Simulation summary

Q: What does DFT (r2SCAN) give for P substituting for Cu at the (211) twin boundary in θ-CuAl2 (with 1.36 solute atoms per square nanometre) (remark: may include another fault beside the boundary)?
A: The nearest-neighbor P-Cu distance (shortest) is 2.32 Å, the nearest-neighbor P-Al distance (shortest) is 2.53 Å, the P solute Bader net charge is -1.77 e and the expansion normal to the boundary relative to the clean boundary is 0.01 Å.